First-principles data

## B4 zinc oxide, aluminum–silver defect pair (Al<sub>Zn</sub>–Ag<sub>Zn</sub>), most stable geometry for each charge state
DD-r²SCAN results
remark: not checked against measurements
ΔV<sub>rel</sub> (q = +1, E<sub>F</sub> = E<sub>V</sub>): 3.9 Å^3
defect relaxation volume in charge state +1 at E<sub>F</sub> = E<sub>CBM</sub>: 6.4 Å^3
slope of defect formation energy vs. (001) biaxial tensile strain, charge state +1, Fermi level at VBM: -116 meV/%
minimum ∂E<sub>form</sub>/∂ε over orientations, uniaxial tension along [100] with lateral relaxation, charge state +1, Fermi level at E<sub>v</sub>: -55 meV/%
upper limit over orientations of the formation energy vs. tensile strain slope, uniaxial stress along [100], charge +1, Fermi energy at the valence band edge: -13 meV/%

## bare Ti(0001) substrate, ordered monolayer of the carboxylic acid C5H10O2 (R-COOH → RCOO* + ½ H2, R = butyl), surface density 4.49 molecules per nm², 1 in each cell
rev-vdW-DF2 results
remark: this kind of calculation missed its lab check; r2SCAN+rVV10's magnetism here may be an artefact; such tilts were far too large; a carboxylate has bent over, and binds through its carbon too; without spin, though the layer may be magnetic
tail tilt angle θ from the surface normal: 43 deg

## NH<sub>3</sub>-facilitated water attack on cluster-modeled InP (In(OH)<sub>2</sub>(H<sub>2</sub>O)-PH<sub>2</sub>) with In-P bond rupture in an aqueous medium, microsolvated by 3 additional H2O, c(etchant) = 1 mol/L, bond hydrolysis
B3LYP-D4/C-PCM results
remark: this method missed its lab check; the metal has fewer neighbors than in many solids, so may react far more easily than its film; the metal may hold too few waters; ωB97M-V's barriers on metals are below measured ones
rise in G at 25 °C evaluated between the same two points as the ωB97M-V barrier: 93.0 kJ mol⁻¹

## fluorinated monoclinic HfO2(-111), with 18.3 F per nm², after adding 3.1 HF per nm², one impact of a neutral 25 eV Ar atom, θ<sub>i</sub> = 0°, b = 1.60 Å from F at −2.5 Å and 0.76 Å from F at −3.6 Å relative to the top, T<sub>slab</sub> = 0 K, depth positive below the host's top atom and negative above
r²SCAN molecular dynamics results
remark: the total energy wasn't well conserved; one trajectory, not a mean
total kinetic energy of the slab atoms after 1.2 fs: 0.00 eV
total kinetic energy of the slab atoms after 7.1 fs: 0.00 eV
total kinetic energy of the slab atoms after 13 fs: 0.00 eV
total kinetic energy of the slab atoms after 18.9 fs: 0.01 eV
total kinetic energy of the slab atoms after 24.9 fs: 0.04 eV
total kinetic energy of the slab atoms after 30.8 fs: 0.07 eV

## NH<sub>2</sub> on fluorinated hexagonal-phase La<sub>2</sub>O<sub>3</sub>(0001) with F at a surface density of 15.0 nm⁻², molecular adsorption, coverage 0.83 nm⁻²
rev-vdW-DF2//r²SCAN+rVV10 results
remark: not checked against measurements; one of several forms of this termination; the surface is metastable, as it has a lower form
E<sub>slab</sub>+ads − E<sub>slab</sub> − E<sub>ads</sub>,free: -0.68 eV

## amorphous In-Ga-Zn oxide (In:Ga:Zn = 1:4:1), O atom (bonded to 2 Ga and 1 Zn; 3.96 Å from the defect) at an O vacancy with one H 2.5 Å away (charge +1; as H on metal; the missing O was bonded to 3 Ga; the metals nearest to the vacant site are Ga at 1.8 Å, Ga at 2.2 Å, Ga at 2.3 Å, Zn at 2.8 Å and Ga at 3.1 Å)
r²SCAN results
remark: not checked against measurements; a learned potential made the glass; without the cell's charged background, about 0.2 eV higher per unit of positive charge; with the core hole its sign may differ
O 1s XPS binding energy shift (initial-state approximation) referenced to the mean of all O sites in the defect-free film: -0.26 eV
ΔE<sub>B</sub>(O 1s, initial state) with respect to the same site in the defect-free cell: -0.45 eV

## the reaction RuCl2(CO)3* + H* → RuCl(CO)3* + HCl* on Al/Ru-terminated RuAl(110)
RPBE//rev-vdW-DF2 results
remark: this method puts whole depositions too far uphill
ΔE<sub>rxn</sub> (species adsorbed separately): 0.97 eV

## a-InGaZnO (In:Ga:Zn = 2:3:1), O atom (neighbours Ga at 1.88 Å (which has 5 O), Ga at 1.88 Å (4 O), In at 2.15 Å (6 O), Zn at 2.33 Å (5 O)), quenched sample no. 6, free of defects, convolved with a 1 eV broadening function, energies calibrated on the observed peak of ZnO
LAK with a full core hole on r²SCAN geometries results
remark: not checked against measurements; a learned potential made the glass
O K-edge absorption intensity at the top of peak 1 of 2 (as a cross section): 1.86 Mb
maximum cross-section σ<sub>max</sub> of O K-edge absorption peak 2 of 2: 0.76 Mb

## α-quartz SiO2(10-10) with 7.6 vicinal silanols per nm², after adsorbing 3.1 HF per nm², reaction HF(g) → HF(surface, split or whole), surface area of 1.31 nm² per cell
(RPA+rSE)@PBEsol//r²SCAN+rVV10 results
remark: not checked against measurements
mean differential reaction energy over the range from zero to this coverage: -0.82 eV

## a-InGaO (In:Ga = 2:1), O atom (neighbours Ga at 1.88 Å (which has 4 O), In at 2.13 Å (5 O), In at 2.23 Å (5 O), In at 2.53 Å (6 O); 1.82 Å from the defect) at an O vacancy (charge +2; the missing O was bonded to 1 In and 2 Ga; nearest metals Ga at 2.1 Å, Ga at 2.2 Å, In at 2.3 Å, Ga at 3.2 Å and In at 3.5 Å)
r²SCAN results
remark: not checked against measurements; a learned potential made the glass; without the cell's charged background, about 0.2 eV higher per unit of positive charge; with the core hole its sign may differ
O 1s XPS binding energy shift (initial-state approximation) referenced to the mean of all O sites in the defect-free film: 0.50 eV
ΔE<sub>B</sub>(O 1s, initial state) with respect to the same site in the defect-free cell: 0.97 eV

## LaCl<sub>3</sub> in its bulk form (P63/m), etch reaction LaCl3(s) + H2O(g) → LaCl2(OH)(g) + HCl(g)
ωB97M-V//r²SCAN+rVV10 results
remark: only r2SCAN+rVV10 has a lab check's verdict
overall reaction energy per removed atom: 4.28 eV

## beta-Ga2O3 (C2/m), Zn on Ga's site, on the Ga site with 4 O neighbours at a mean 1.84 Å, net spin 1 μB at charge 0 and 0 μB at charge -1, in a metastable form at charge -1
r²SCAN results
remark: the host also self-traps holes; from an extrapolated curve; such barriers missed their lab check, and real ones can be far lower
classical activation energy for hole capture at charge -1, from the CC diagram: 0.00 eV
Marcus activation energy for hole capture by the defect in charge state -1: 0.01 eV

## initially bare Ge(100), with buckled dimers (p(2×2)), after adsorbing 12.5 S per nm², reaction S(g) → S(surface), 1.28 nm² cell
RPBE//r²SCAN+rVV10 results
remark: r2SCAN+rVV10 missed its lab check on metals; a rebuilt layer, which a real surface needn't reach
mean differential reaction energy over the range from zero to this coverage: -3.49 eV

## monolayer of MoS2, then modified (S replaced by F: 2.9 per nm²), recoil ejection of Mo from the surface, kick along the outward normal to the Mo atom, which has 3 Mo-S and 3 Mo-F bonds to the surface and lies 1.51 Å below the highest atom, 1.40 nm² cell at 0 K
r²SCAN molecular dynamics results
remark: not checked against measurements
estimated asymptotic outward kinetic energy of MoF<sub>2</sub> for an initial recoil energy of 9.517 eV: 0.16 eV
estimated asymptotic outward kinetic energy of MoF<sub>3</sub> for an initial recoil energy of 10.84 eV: 0.97 eV
estimated asymptotic outward kinetic energy of MoF<sub>3</sub> for an initial recoil energy of 11.83 eV: 1.55 eV
estimated asymptotic outward kinetic energy of MoF<sub>2</sub> for an initial recoil energy of 13.13 eV: 2.06 eV

## alpha-alumina (R-3c, no. 167), iridium atom occupying an aluminum lattice site (Ir<sub>Al</sub>), charge +3, spin 3/2, about C3 symmetry, nucleus: Al with 6 O at 1.78 to 2.12 Å, 2.92 Å from the atom with the most spin, mean of 3 alike
DD-PBE0 on HSE06 geometries results
aluminum-27 nuclear quadrupole coupling eQV_zz/h: -4.57 MHz
spin density integrated over the atom's Voronoi cell: 0.002 electrons

## decomposition of adsorbed CCHCHCC to adsorbed CCHCHC and adsorbed atomic carbon on the Ir(100) surface
optB88-vdW//rev-vdW-DF2 results
remark: not checked against measurements
ΔE<sub>rxn</sub> (species adsorbed separately): -0.30 eV

## Si dangling bond (two O neighbors and one Si neighbor) near the interface between SiO<sub>2</sub> and Si<sub>0.75</sub>Ge<sub>0.25</sub>(110) pseudomorphically strained to Si, 1.4 Å into the amorphous SiO2 from interface 1, total charge 0, reaction: Si• + H2S → Si-SH + H
HISS results
remark: one path at one site in one model; the bonds that change differ from those named; the released atom ends up bonded, not free; an end point may not be fully relaxed; not checked against measurements
formation energy of the final state from the neutral dangling bond and gas-phase H<sub>2</sub>S: -0.66 eV

## aqueous H<sub>2</sub>SO<sub>5</sub> oxidation of the Si-C bond in a Si(OSiH<sub>3</sub>)(OH)<sub>2</sub>-CH<sub>3</sub> cluster representing low-k SiCOH, 1 mol dm⁻³ preassociated etchant, 3 further water molecules treated explicitly, oxidation in more than one elementary step
ωB97M-V/C-PCM//B3LYP-D4 results
remark: this method missed its lab check; probably too high, as this functional overestimates saddles with a long O-O bond
Gibbs energy of activation at 25 °C taken as the largest increase from the reactants or any preceding minimum: 158.9 kJ mol⁻¹
lg(k/s⁻¹) per bond from Eyring theory at 25 °C and c(preassociated etchant) = 1 mol/L: -15.0

## a-InGaO (In:Ga = 1:5), 11 O atoms (those within 4 Å of the defect) at an O vacancy (charge 0; the missing O was bonded to 3 Ga; nearest metals Ga at 1.5 Å, Ga at 1.5 Å, Ga at 3.4 Å, Ga at 3.7 Å and Ga at 3.7 Å)
r²SCAN results
remark: not checked against measurements; a learned potential made the glass; includes a lasting rearrangement of the glass
average initial-state O 1s core-level binding energy shift relative to the same atoms in the defect-free structure: -0.17 eV

## InAs (F-43m), in shear on (001) along [110], other stresses relaxed
r²SCAN results
strain energy at 21% shear strain: 140.1 meV/atom
strain energy at 24.5% shear strain: 184.9 meV/atom
strain energy at 28% shear strain: 233.3 meV/atom
strain energy at 31.5% shear strain: 283.3 meV/atom
strain energy at 35% shear strain: 333.2 meV/atom
strain energy at 38.5% shear strain: 393.9 meV/atom

## pristine (110) face of NiAl, ordered monolayer of the phosphonic acid C8H19O3P (R-PO(OH)2 → RPO3* + H2, R = octyl), surface density 4.33 molecules per nm², 1 in each cell
optB88-vdW on rev-vdW-DF2 geometries results
remark: not checked against measurements; noisy by about 0.05 eV
bare-substrate work function: 4.91 eV

## Al<sub>0.25</sub>Ga<sub>0.75</sub>N capped with Si<sub>3</sub>N<sub>4</sub> on its polar surfaces, N atom (bonded to 4 Si at 1.82 to 1.99 Å; 4.8 Å from the defect's centre; 3.6 Å into the amorphous Si3N4 from the interface at the metal face (0001) of Al0.25Ga0.75N) at an N vacancy (charge +3; 1.2 Å into the amorphous Si3N4 from the interface at the metal face (0001) of Al0.25Ga0.75N) in a stack
r²SCAN ΔSCF on HSE06 geometries results
remark: atoms' shifts narrowly missed their lab check; one small model of the interface; includes this model's interface dipole
N 1s binding energy shift referenced to the average in the interior of defect-free Al<sub>0.25</sub>Ga<sub>0.75</sub>N: 2.34 eV

## single-layer AgAlP<sub>2</sub>Se<sub>6</sub> with the CuInP<sub>2</sub>S<sub>6</sub> structure, paraelectric phase, fully relaxed
GGA-PBEsol results
remark: not checked against measurements; it has no polar well
energy relative to the polar phase: 0.0 meV per 10-atom cell

## MoSi<sub>2</sub>(110) surface step Si<sub>3</sub>H<sub>8</sub>(a) → SiH<sub>3</sub>SiHSiH<sub>3</sub>(a) + H(a) (tetragonal phase, Mo/Si-terminated)
RPBE//rev-vdW-DF2 results
remark: an adsorbate has partly split; it probably has a faster way to split
forward barrier E<sub>a</sub>,fwd, referenced to the adsorbed reactant: 0.31 eV

## CNTi<sub>2</sub> (I4<sub>1</sub>/amd, no. 141), boron diffusing interstitially, B adjacent to 1 N and 1 C at the highest saddle for diffusion parallel to the (001) plane
r²SCAN results
B Bader charge: 1.31 e
V<sub>Bader</sub>(B): 3.6 Å^3

## loss of a C atom from CCHCHC* to the Al-terminated Ni<sub>2</sub>Al<sub>3</sub>(10-11) surface, leaving CHCHC* + C*
optB88-vdW//rev-vdW-DF2 results
remark: the same calculation in rev-vdW-DF2 missed its lab check
forward barrier E<sub>a</sub>,fwd, referenced to the adsorbed reactant: 1.37 eV

## H<sub>3</sub>PO<sub>4</sub>-mediated Si–N bond cleavage in the SiF<sub>3</sub>-NHSiH<sub>3</sub> cluster model of SiN_x in water, 6 added explicit waters, c(etchant) = 1 mol/L, associative path instead of the lowest path located
LC-ωPBE-D3(BJ)/SMD//B3LYP-D4 results
remark: this method missed its lab check; rough, as a constrained structure stands in for a saddle; ωB97M-V's Si-N barriers are far below those from measured etch rates
Gibbs energy of activation at 25 °C taken as the largest increase from the reactants or any preceding minimum: 47.7 kJ mol⁻¹

## Ru(0001) with 1 ML of H in fcc sites, Si atom (bonded to 4 H, and to 3 Ru of the surface) of intact adsorbed SiH3, coverage = 0.99/nm2
RPBE ΔSCF on r²SCAN+rVV10 geometries results
remark: not checked against measurements; a bond of the surface opens
XPS chemical shift of Si 2p3/2 vs. Si bonded to 4 H in SiH<sub>4</sub>(g) (adsorbate-free surface work function added): -2.27 eV

## InAlP<sub>2</sub> in the P-4m2 structure with 6.25% substitution of In by C (6.8×10²⁰ cm⁻³), ordered alloy, periodic array of neutral dopants, at the undoped r2SCAN lattice, a competing form, site symmetry -42m
r²SCAN results
remark: not checked against measurements
energy relative to the preferred form with site symmetry m: 0.21 eV
mean C nearest-neighbour bond length: 2.056 Å
C offset from the regular lattice position: 0.00 Å
spin magnetic moment per dopant atom: 0.90 μ_B

## gas-phase proton-transfer reaction RhF<sub>6</sub> + PH<sub>3</sub> → Rh(PH<sub>2</sub>)F<sub>5</sub> + HF
ωB97M-V//ωB97X-D3(BJ) results
remark: this method missed its lab check on transition metals' reaction enthalpies; a species has a lower, rearranged form; a species is a high-lying quartet, not what would really form
ΔH<sub>r</sub>(T = 298 K): -208.0 kJ mol⁻¹
reaction Gibbs energy Δ<sub>r</sub>G at 100 °C and 1 bar: -218.6 kJ mol⁻¹
reaction Gibbs energy Δ<sub>r</sub>G at 200 °C and 1 bar: -221.3 kJ mol⁻¹
reaction Gibbs energy Δ<sub>r</sub>G at 300 °C and 1 bar: -224.3 kJ mol⁻¹
reaction Gibbs energy Δ<sub>r</sub>G at 400 °C and 1 bar: -227.3 kJ mol⁻¹

## HfZrO4 (Pc), N on O's site, on the O site with 2 Hf + 2 Zr neighbours at a mean 2.19 Å, net spin 0 μB at charge +7 and 1 μB at charge +6, in a metastable form at charge +6
DD-r²SCAN results
remark: it has rearranged away from the named sites; one charge is never the lowest (negative U); an unsure charge correction; a lower structure may be missing; such values missed their lab check
full width at half maximum of the emission band at 0 K for electron capture at charge +7: 0.46 eV

## the gas-phase ligand exchange Ir(CH2CHCHCH2)Cp + Al(CH3)3 → Ir(CH2CHCHCH2)(CH3) + Al(CH3)2Cp
PW6B95-D3(BJ)//ωB97X-D3(BJ) results
remark: not checked against measurements
H(TS) − ΣH(isolated starting reactants) at 298 K for step 1 of 2 on the singlet path: 72.4 kJ mol⁻¹